Calculated properties

r2SCAN meta-GGA gives ScInN2 [R-3m] (at 8 GPa) a static dielectric constant of 33.5. DFT (PBE) gives intermetallic RuCoInAl [P4mm] a density of states within about 0.2 eV of the Fermi level of 0.734 states/eV per atom and a mean Fermi velocity of 2.960 10⁵ m/s.